BaO3 in Aea2 by full matrix elements in PBEsol, on HSE06's bands → electron mobility from full matrix elements 7 cm²/(V s)
PdCu5Ga2(041) surface in Pbam by DFT-r2SCAN → surface energy 1.2 J/m²
ScO in Pmmn by DFT-r2SCAN → bulk modulus 135 GPa
WMo2 in Fmmm by DFT-r2SCAN → formation energy 0.0 eV per atom